First-principles data

compound; symmetry; system; method; intragrain lattice thermal conductivity along a for a grain size of 100 nm [W m⁻¹ K⁻¹]; κL along b in a single 100 nm grain [W m⁻¹ K⁻¹]; lattice thermal conductivity along the c axis within a single 100 nm grain [W m⁻¹ K⁻¹]
orthorhombic TaGaO4; Cmmm; at 300 kelvin; r2SCAN; 8.6; 4.6; 16